Simulation summary

[EAM (force field)] MgPt5Ag2 (I4/mmm): lowest optical-branch frequency at the BZ center (negative for an imaginary mode) = 66.15 cm-1
[MACE-MPA-0 (machine-learned potential)] Au3Ga2Al (Pmmn): lowest optical-branch frequency at the BZ center (negative for an imaginary mode) = 28.91 cm-1